{"compound": "LaNiO2", "space_group": "P4/mmm", "system": "Al substituting for Ni, 1 in 8", "method": "PBEsol+DMFT", "largest long-lived d-shell local moment in the paramagnetic state [Bohr magnetons]": 0.921, "max. instantaneous d moment [Bohr magnetons]": 1.144}